1. (1 1 0)-oriented L21 ScAu2In surface: DFT-r2SCAN surface energy 1.1 J/m2